First-principles data

RhAl in Pm-3m, Ge migration by the vacancy mechanism, on Rh's site, paired with a vacancy of Rh
functional: DFT-r2SCAN
remark: not checked against measurements
solute-vacancy binding energy (positive if they attract): 0.13 eV

hydroxylated c-In2O3(111) (bixbyite) with 3.4 bridging OH per nm², etch step *In + *OH + HF(g) + H2O(g) → *In-F + H2O(g) + H2O(g) (HF turning OH into H2O, with H2O as the proton's relay), 1.78 nm² surface cell
functional: HSE06-D3(BJ)//r2SCAN+rVV10
theoretical gap of the thin slab with its surface states (before the step): 2.70 eV
highest occupied level of the slab (before the step, relative to vacuum): -6.47 eV
lowest unoccupied level of the slab (before the step, relative to vacuum): -3.77 eV
theoretical gap of the thin slab with its surface states (after the step, with any gaseous product gone): 2.70 eV
highest occupied level of the slab (after the step, with any gaseous product gone, relative to vacuum): -6.69 eV
lowest unoccupied level of the slab (after the step, with any gaseous product gone, relative to vacuum): -4.00 eV

0.5 ML O(3-fold hollow)/Mo(110)-(2×1), surface Mo atom (bonded to O and 10 Mo, and to C of the adsorbate; 1.1 Å below the adsorbate-free surface's top heavy atom) beside intact adsorbed CF2, adsorption density 0.89 nm⁻²
functional: r2SCAN+rVV10
bond length Mo-O: 2.04 Å
shortest bond length Mo-Mo: 2.66 Å
longest bond length Mo-Mo: 3.23 Å
bond length Mo-C (to the adsorbate): 2.11 Å

AlN in P6_3mc, C_N at a perfect a-type screw dislocation in the basal plane, Burgers vector 1/3⟨11-20⟩, line along ⟨11-20⟩, core structure: shuffle set, in the middle of a six-membered ring, one defect per 12.4 Å of line
functional: HSE06 on r2SCAN geometries
remark: not checked against measurements
most stable charge state (at the core, Fermi level at mid-gap): -1 e
most stable charge state (in the bulk, Fermi level at mid-gap): -1 e
transition level above the bulk valence band (+3/+2, at the core): 1.17 eV
transition level above the bulk valence band (+2/0, at the core): 1.60 eV
transition level above the bulk valence band (0/-1, at the core): 2.33 eV
transition level above the bulk valence band (+1/0, in the bulk): 0.70 eV

amorphous indium gallium zinc oxide with an atomic ratio of In:Ga:Zn = 1:2:1, O atom (bonded to 3 In and 1 Zn; 3.31 Å from the defect) at an O vacancy holding one H (charge +1; as H on metal; the missing O was bonded to 1 In and 2 Zn; nearest metals Zn at 1.9 Å, In at 1.9 Å, Zn at 1.9 Å, Ga at 3.5 Å and Ga at 3.7 Å)
functional: HSE06 on r2SCAN geometries
remark: such values missed their lab check; a learned potential made the glass; includes a lasting rearrangement of the glass
quadrupole coupling C_Q of ¹⁷O: 2.16 MHz

initially bare TiN(100), then modified (N replaced by 2 O: 11.2 per nm²), recoil ejection of TiO from the surface, kick along the outward normal to the group TiO as a whole with ligands that it shared with its neighbours, which has 4 Ti-O and 2 O-Ti bonds to the surface and whose Ti lies 0.44 Å below the highest atom, 0.71 nm² cell at 0 K
functional: DFT-r2SCAN
mean length of its Ti-O bonds to the surface (before the kick): 2.09 Å
mean length of its O-Ti bonds to the surface (before the kick): 2.19 Å
Ti-O bond length within the group (before the kick): 1.84 Å
total Bader charge of the group (before the kick): 0.90 e
Bader charge of the kicked Ti (before the kick): 2.09 e
mean Bader charge of the O bonded to it (before the kick): -1.18 e

fluorinated monoclinic HfO2(001) surface with 7.6 bridging F atoms per nm², C atom (bonded to 3 H and Si; one of 2 alike) of intact adsorbed SiMe2(NMe2)2, adsorption density 0.95 nm⁻²
functional: r2SCAN ΔSCF on r2SCAN+rVV10 geometries
remark: its lab check passed, but had no case like this; one of several forms of this termination; the surface is metastable, as it has a lower form
core-level C 1s binding energy (from the vacuum level of the adsorbate-free surface, calibrated to one measured line): 289.93 eV

GaAs, V_Ga-B_Ga pair, charge 0, spin 3/2, about Cs symmetry, nucleus: B with 4 As at 2.13 to 2.16 Å, part of the defect, 2.13 Å from the atom with the most spin
functional: r2SCAN on HSE06 geometries
remark: the ground state is unsure
quadrupole coupling eQVzz/h of ¹¹B: -0.18 MHz
net spin on the atom (in its Voronoi cell): 0.013 electrons

zinc blende Ge0.5Si0.5, point defect Ta_Si
functional: DFT-r2SCAN
distance from the Ta atom to its nearest neighbour, Ge (charge 0): 2.51 Å
displacement of the Ta atom from the lattice site (charge 0): 0.15 Å
distance from the Ta atom to its nearest neighbour, Ge (charge -1): 2.49 Å
displacement of the Ta atom from the lattice site (charge -1): 0.05 Å

Ta(NtBu)(NEt2)3 adsorbed on fluorinated rutile SnO2(110), with 4.7 terminal F and 4.7 bridging F per nm², coverage 0.58 per nm², intact
functional: r2SCAN+rVV10
remark: the gap nearly closes, so it's sensitive to the cell and method
nonlocal dispersion term of the adsorption energy: -1.08 eV

gaseous Ru(dmpd), name: (2,4-dimethylpentadienyl)ruthenium
functional: binary-encounter-Bethe (BEB) theory on G0W0 levels//ωB97X-D3(BJ)
remark: not checked against measurements
total electron-impact ionization cross section at 50 eV: 27.5 Å²
total electron-impact ionization cross section at 70 eV: 28.4 Å²
total electron-impact ionization cross section at 100 eV: 27.2 Å²
total electron-impact ionization cross section at 200 eV: 21.3 Å²
total electron-impact ionization cross section at 500 eV: 12.4 Å²
total electron-impact ionization cross section at 1000 eV: 7.48 Å²

O vacancy near the SiO2/GaN interface, polar faces of GaN, 1.1 Å into the amorphous SiO2 from interface 2, the N face, (000-1), of GaN against SiO2, total charge 0, reaction: Si-Si + a free H atom → Si• + H-Si, or a bridge of H
functional: DFT-r2SCAN
remark: one path at one site in one model; not checked against measurements
energy of the initial state relative to the neutral site alone and a free H atom: -0.08 eV
energy of the transition state relative to the neutral site alone and a free H atom: 0.40 eV
energy of the final state relative to the neutral site alone and a free H atom: -1.27 eV

polar Pca2_1 Hf0.5Zr0.5O2(001) slab between two RuAl(110) electrodes held at the same potential, 8 cation planes thick, ordered alloy, CsCl-type RuAl strained to fit the film, abrupt single-domain model, polarization counted from cubic fluorite, with 1/2 N added for each outermost cation at its top interface, at the top electrode
functional: PBEsol on r2SCAN+rVV10 geometries
remark: the same calculation in r2SCAN+rVV10 missed its lab check; includes any change in the interface's bonding
change in the electron barrier on polarization switching (pointing away from the electrode minus toward it): 0.28 eV

NbAs in I4_1md, unsupported (112) film with a thickness of 0.68 nm, made, thickness: 6 atomic layers, termination: asymmetric (Nb on top), adsorbate: H (ordered, top side only), coverage: 3.2 atoms/nm²
functional: DFT-r2SCAN
remark: this method missed its lab check on elements' work functions; magnetic here, unlike the bulk, perhaps spuriously; counted from a Fermi level inside its gap
work function (mean of the top and bottom faces): 4.30 eV

Si2N2O in Cmc21, vanadium (V, which isn't a vacancy) on Si's site, charge -2, spin 3/2, about C1 symmetry, nucleus: N with 2 Si at 1.65 Å and 1 V at 2.05 Å, 2.05 Å from the atom with the most spin
functional: PBEsol on HSE06 geometries
isotropic ¹⁴N hyperfine coupling a: -3.04 MHz
axial ¹⁴N hyperfine coupling b (A∥ = a + 2b): 0.35 MHz
quadrupole coupling eQVzz/h of ¹⁴N: 1.05 MHz
net spin on the atom (in its Voronoi cell): 0.062 electrons

Y/P co-substituted Pca2₁ Hf0.5Zr0.5O2 (Y on 3.12% of cation sites, P on 3.12% of cation sites), fully relaxed, single Hf15Zr15YPO64 SQS
functional: r2SCAN+rVV10
mean Bader charge of Y: 2.25 e
mean Bader charge of Hf: 2.73 e
mean Bader charge of Zr: 2.69 e
mean Bader charge of P: 3.83 e
mean Bader charge of O: -1.36 e